Simulation summary

[rev-vdW-DF2] SiFI₃(a) → SiFI₂(a) + I(a) on the Si-terminated (111) face of TiSi₂, Strukturbericht C54 (remark: this method missed its lab check): activation barrier relative to the adsorbed reactant = 0.14 eV, transition-state level on the energy profile, with the gas-phase reactant as zero = -0.53 eV
[rev-vdW-DF2] the reaction cyclo[C(CH2CH3)(SiI2)CHCHCHCH]* → cyclo[C(CH2CH3)(SiI)CHCHCHCH]* + I* on Ru/Si-terminated CsCl-type RuSi(110) (remark: this method missed its lab check): activation barrier relative to the adsorbed reactant = 0.18 eV